When Si-O bond breaking by OH⁻(aq) in SiO2 modeled as a Si(OSiH3)(OH)2-OSiH3 cluster (A-type (associative) path, +1 explicit H2O, 1 M etchant) is calculated with ωB97M-V/SMD//B3LYP-D4 (remark: this method missed its lab check; with so few waters the separated reactants lie too high, so the etchant seems too reactive), the relative electronic energy of the pre-reactive complex (separated reactants set to zero) is -92.1 kJ mol⁻¹, the electronic energy change from the isolated reactants to the first TS (silicon–oxygen bond formation and hydrogen transfer) is -45.2 kJ mol⁻¹, the adduct-intermediate electronic energy measured from the reactants at infinite separation is -95.0 kJ mol⁻¹, the electronic energy of TS2 (Si-O bond cleavage) relative to the separated reactants is -67.0 kJ mol⁻¹ and the Eel(product complex) − Eel(separated reactants) is -92.2 kJ mol⁻¹.

We ran ωB97M-V/SMD//B3LYP-D4 on the oxidation of the Cd–Se bond in the CdSe cluster model Cd(OH)(H2O)2-SeH by H2O2 in aqueous solution (1 M etchant, +3 explicit H2O, multi-step oxidation) (remark: this method missed its lab check; includes the metal's uptake of water; the metal may hold too few waters) and found that its relative electronic energy of the pre-reactive complex (separated reactants set to zero) is -82.4 kJ mol⁻¹, its electronic energy of TS1 (Cd–O bond formation and 2 H transfers) relative to the separated reactants is -41.0 kJ mol⁻¹, its ΔE_elec (separated reactants → INT, bond intact, new metal-bound group other than H2O) is -76.4 kJ mol⁻¹ and its Eel(product complex) − Eel(separated reactants) is -204.4 kJ mol⁻¹.

When the aqueous oxidation of the Si-As bond of SiH2(OH)-AsH2 (a cluster model of arsenic-doped silicon) by H2O2 with HF (stepwise oxidation mechanism, with 3 additional explicit waters, etchant as a preformed complex at 1 M) is calculated with ωB97M-V/SMD//B3LYP-D4 (remark: this method missed its lab check), the relative electronic energy of the pre-reactive complex (separated reactants set to zero) is -31.2 kJ mol⁻¹, the adduct-intermediate electronic energy measured from the reactants at infinite separation is 42.2 kJ mol⁻¹, the electronic energy of the second transition state relative to the separated reactants (As-O forms, Si-As breaks, O-O breaks and 2 H transfers) is 46.7 kJ/mol and the Eel(product complex) − Eel(separated reactants) is -428.0 kJ mol⁻¹.

We ran ωB97M-V/SMD//B3LYP-D4 on the aqueous oxidation of the Si-H bond of SiH(GeH3)(OH)-H (a cluster model of SiGe) by peracetic acid (3 further explicit waters, etchant at 1 mol/L, multistep oxidation) (remark: this method missed its lab check) and found that its relative electronic energy of the pre-reactive complex (separated reactants set to zero) is -35.6 kJ mol⁻¹, its electronic energy of TS1 (Si–O bond formation and 2 H transfers) relative to the separated reactants is 15.2 kJ mol⁻¹, its electronic energy of adduct IM1 with respect to the separated reactants is 7.6 kJ mol⁻¹, its second-step (2 H transfers) transition-state electronic energy relative to the reactants at infinite separation is 8.2 kJ mol⁻¹, its electronic energy of the addition intermediate Int2 relative to the separated-reactant asymptote is -25.4 kJ mol⁻¹ and its electronic energy of the third transition state relative to the separated reactants (H-O forms, Si-H breaks, O-O breaks and 3 H transfers) is 47.3 kJ/mol.

When the HF-mediated oxidation of the Si-Si linkage of cluster Si(SiH3)2F-SiH3 (silicon model) by peracetic acid in H2O (stepwise oxidation mechanism, with 3 additional explicit waters, etchant as a preformed complex at 1 M) is calculated with ωB97M-V/SMD//B3LYP-D4 (remark: this method missed its lab check), the relative electronic energy of the pre-reactive complex (separated reactants set to zero) is -33.9 kJ mol⁻¹, the electronic energy change from the isolated reactants to the first TS (silicon–oxygen bond formation and hydrogen transfer) is -12.4 kJ mol⁻¹, the adduct-intermediate electronic energy measured from the reactants at infinite separation is -17.1 kJ mol⁻¹, the electronic energy of the second transition state relative to the separated reactants (Si-O forms, Si-Si breaks, O-O breaks and 3 H transfers) is 29.3 kJ/mol and the Eel(product complex) − Eel(separated reactants) is -567.1 kJ mol⁻¹.

When wet-chemical oxidation of the Ge-Ge bond in the germanium model cluster Ge(GeH3)2(OH)-GeH3 by aqueous H2O2 containing F⁻ (stepwise oxidation mechanism, with 3 additional explicit waters, etchant as a preformed complex at 1 M) is calculated with ωB97M-V/SMD//B3LYP-D4 (remark: this method missed its lab check), the relative electronic energy of the pre-reactive complex (separated reactants set to zero) is -48.8 kJ mol⁻¹, the electronic energy of TS1 (Ge–O bond formation and 2 H transfers) relative to the separated reactants is 24.0 kJ mol⁻¹, the adduct-intermediate electronic energy measured from the reactants at infinite separation is 17.9 kJ mol⁻¹, the TS2 electronic energy relative to the reactant asymptote, concerted Ge-O formation, Ge-Ge and O-O cleavage with H transfer is 85.5 kJ mol⁻¹ and the Eel(product complex) − Eel(separated reactants) is -409.4 kJ mol⁻¹.

We ran ωB97M-V/SMD//B3LYP-D4 on the aqueous cleavage of the Si-H bond of Si(OH)-H on an edge of a ten-atom cage cut from silicon and capped with H, as on a (100) face (a cluster model of silicon) by water (helped by NH3) (extra explicit waters: 3, etchant: 1 M, mechanism: associative) (remark: this method missed its lab check) and found that its relative electronic energy of the pre-reactive complex (separated reactants set to zero) is -52.6 kJ mol⁻¹, its electronic energy change from the isolated reactants to the first TS (silicon–oxygen bond formation and hydrogen transfer) is -14.3 kJ mol⁻¹, its electronic energy of adduct IM1 with respect to the separated reactants is -34.1 kJ mol⁻¹, its relative electronic energy of the second intermediate (bond cleaved, new group at the center, separated reactants set to zero) is -2.2 kJ mol⁻¹, its ΔE(TS3, H transfer) relative to isolated reactants is 3.3 kJ mol⁻¹ and its Eel(product complex) − Eel(separated reactants) is -105.5 kJ mol⁻¹.

We ran ωB97M-V/SMD//B3LYP-D4 on the aqueous cleavage of the Ti-N bond of TiF3-NH2 (a cluster model of the oxidised surface of a nitride of Ti) by HF (3 further explicit waters, etchant at 1 mol/L, a path on which the metal first binds the new group) (remark: this method missed its lab check; includes the metal's uptake of water; the metal may hold too few waters) and found that its relative electronic energy of the pre-reactive complex (separated reactants set to zero) is -161.2 kJ mol⁻¹, its electronic energy change from the isolated reactants to the first TS (titanium–fluorine bond formation and hydrogen transfer) is -128.3 kJ mol⁻¹, its ΔE_elec (separated reactants → INT, bond intact, new metal-bound group other than H2O) is -203.1 kJ mol⁻¹, its electronic energy of TS2 (Ti-N bond cleavage) relative to the separated reactants is -135.6 kJ mol⁻¹ and its Eel(product complex) − Eel(separated reactants) is -212.2 kJ mol⁻¹.